Zr3Pt2NiGe3 (zirconium platinum nickel germanide) (space group P3m1), at the lattice parameters of Ti3Pt2NiGe3 | MS2 | calculated band gap: 0.96 eV